{"formula": "hexagonal La2O3", "sg": "P-3m1", "case": "Mn on La's site, charge 0, spin 2, about C1 symmetry, nucleus: Mn with 4 O at 1.89 to 1.93 Å, part of the defect and with the most spin", "xc": "r²SCAN on HSE06 geometries", "remark": "transition-metal guests' couplings missed their lab check; the orbital term is left out, and may be large", "isotropic ⁵⁵Mn HFC a_iso [MHz]": 39.4, "axial hyperfine constant b(⁵⁵Mn) (A∥ = A_iso + 2b) [MHz]": 22.2}
{"formula": "HfZrO₄", "sg": "No. 7", "case": "Mn_Hf, polar orthorhombic phase, Hf and Zr in alternate (001) planes, charge -1, spin 2, about C1 symmetry, nucleus: Mn with 6 O at 1.93 to 2.44 Å, part of the defect and with the most spin", "xc": "HSE06", "remark": "transition-metal guests' couplings missed their lab check; the orbital term is left out, and may be large", "isotropic ⁵⁵Mn HFC a_iso [MHz]": -111, "axial hyperfine constant b(⁵⁵Mn) (A∥ = A_iso + 2b) [MHz]": 30.2}
{"formula": "α-Al₂O₃", "case": "Mn_Al, charge +1, spin 3/2, about C3 symmetry, nucleus: Mn with 6 O at 1.87 to 1.92 Å, part of the defect and with the most spin", "xc": "PBEsol on HSE06 geometries", "remark": "transition-metal guests' couplings missed their lab check; the orbital term is left out, and may be large", "isotropic ⁵⁵Mn HFC a_iso [MHz]": -117, "axial hyperfine constant b(⁵⁵Mn) (A∥ = A_iso + 2b) [MHz]": 0.75}
{"formula": "GaN", "case": "(Mn_Ga–Zn_Ga) defect complex, charge 0, spin 3/2, about Cs symmetry, nucleus: Mn with 4 N at 1.81 to 1.94 Å, part of the defect and with the most spin", "xc": "DD-PBE0 on HSE06 geometries", "remark": "transition-metal guests' couplings missed their lab check; the orbital term is left out, and may be large", "isotropic ⁵⁵Mn HFC a_iso [MHz]": -91.5, "axial hyperfine constant b(⁵⁵Mn) (A∥ = A_iso + 2b) [MHz]": -41.2}